Calculated properties

tetragonal manganese iron copper telluride (MnFeCu2Te4) [No. 111] by N12 (remark: not the ground state; doubtful: it includes the strain energy of another functional's geometry) => E_mix (ref. MnCu3Te4 and MnFe3Te4, both P-43m) 14.44 meV/atom